DFT-HSE06 gives delafossite LaCuO2 (R-3m) a calculated bandgap energy of 3.9 eV.
DFT-r2SCAN predicts that rock-salt ScSe (No. 225) has a calculated bandgap energy of 0.0 eV.
DFT-HSE06 gives Pt2Te3 (R-3m) a calculated bandgap energy of 0.0 eV.
DFT-r2SCAN gives Mo9Se11 (No. 176) a calculated bandgap energy of 0.0 eV.
r2SCANh predicts that Mg16Ti7GeO32 (No. 5) has a calculated bandgap energy of 5.0 eV.
DFT-r2SCAN gives Gd2HfN3 (No. 12) a calculated bandgap energy of 0.0 eV.
DFT-HSE06 gives BaGeTeO6 (P-6c2) a calculated bandgap energy of 5.0 eV.
DFT-r2SCAN predicts that half-Heusler HfNiPb (no spin) has a calculated bandgap energy of 0.3 eV.
DFT-HSE06 gives DyBi3O6 (No. 148) (remark: 4f levels left out) a calculated bandgap energy of 3.5 eV.
r2SCAN+rVV10 gives PbGeO4 (No. 88) a calculated bandgap energy of 0.3 eV.
DFT-r2SCAN gives La2BiCuS5 (No. 62) a calculated bandgap energy of 1.2 eV.
DFT-HSE06 predicts that Na2ZnS2 (No. 72) has a calculated bandgap energy of 3.6 eV.